Calculated properties

tetragonal LiAgIn2Se4 (I-4) was studied in LDA, where its conduction-band effective mass equals 0.10 m₀.